zinc metasilicate ilmenite, uniaxial strain ∥ [11̄00]: -2.25% by DFT (r2SCAN) → energy relative to the unstrained cell 5.179 meV/atom, uniaxial stress, positive in tension -8.119 GPa
YScAu₂Ge₂ [#156], +1.6% (0001) biaxial strain, out-of-plane dimension fixed by MS-B86bl → energy relative to the unstrained cell 8.856 meV/atom, mean in-plane stress, positive in tension 4.701 GPa
tetragonal silicon disulfide, (110) biaxial strain, ε = +1.6% by DFT (LDA) → energy relative to the unstrained cell 2.229 meV/atom, mean in-plane stress, positive in tension 1.073 GPa
TaN [I41md], +1.6% biaxial strain in the (001) plane by DFT (r2SCAN) → energy relative to the unstrained cell 14.18 meV/atom, mean in-plane stress, positive in tension 12.98 GPa
AgAlS2 [R-3m], -1% biaxial strain in the (0001) plane by DFT (r2SCAN) → energy relative to the unstrained cell 1.945 meV/atom, mean in-plane stress, positive in tension -1.560 GPa
KBiO2 [C2/c], +2% biaxial strain in the (010) plane by DFT-PBEsol → energy relative to the unstrained cell 4.463 meV/atom, mean in-plane stress, positive in tension 1.879 GPa
2H-BaNiO3 [P63/mmc], +0.75% biaxial strain in the (10-10) plane by vdW-DF-C09 → energy relative to the unstrained cell 1.103 meV/atom, mean in-plane stress, positive in tension 1.804 GPa
Cs₂Pb₂I₂Cl₃Br [#38], under +5.4% shear between [100] and [001] by DFT (r2SCAN) → energy relative to the unstrained cell 1.702 meV/atom, shear stress 0.246 GPa
PbSnTeSe [#11], under +2.4% shear between [100] and [010] by DFT (r2SCAN) → energy relative to the unstrained cell 1.649 meV/atom, shear stress 0.707 GPa
Cu₂GaAlSe₄ [#82], under +1.8% shear between [110] and [001] by PET-OMAD-S (machine-learned potential) → energy relative to the unstrained cell 0.821 meV/atom, shear stress 0.685 GPa
HfRuCuSi₂ [#119], (001) biaxial strain, ε = +0.75% by MACE-MPA-0 (machine-learned potential) → energy relative to the unstrained cell 1.093 meV/atom, mean in-plane stress, positive in tension 1.559 GPa
Ga4B2As3Sb3 [P3m1], +1.5% biaxial strain in the (0001) plane by B1WC → energy relative to the unstrained cell 4.267 meV/atom, mean in-plane stress, positive in tension 2.111 GPa